Task: estimate the r2SCAN-D4/SMD//B3LYP-D4 result for Y-O bond breaking by H3PO4(aq) in Y2O3 modeled as an Y(OH)2(H2O)-OY(OH)2(H2O) cluster (3 additional explicit water molecules, 1 M etchant, pathway in which the metal first binds the incoming group) (remark: this method missed its lab check; the metal has fewer neighbors than in many solids, so may react far more easily than its film; the metal may hold too few waters; ωB97M-V's barriers on metals are below measured ones; forms with a further bridge, which can be much lower, were left out).
Answer: Gibbs energy barrier at 25 °C (largest rise from the reactants or any minimum reached first) 46.0 kJ/mol and log10 of the Eyring rate per bond in s⁻¹ (25 °C, 1 mol/L of etchant) 4.7

Q: What does r2SCAN-D4/SMD//B3LYP-D4 give for the Si–Cl cleavage reaction of SiCl2(OH)-Cl with HF2⁻ in water (associative attack at 1 molar etchant, with 3 more water molecules included explicitly) (remark: this method missed its lab check)?
A: The Gibbs energy barrier at 25 °C (largest rise from the reactants or any minimum reached first) is 27.6 kJ/mol and the log10 of the Eyring rate per bond in s⁻¹ (25 °C, 1 mol/L of etchant) is 8.0.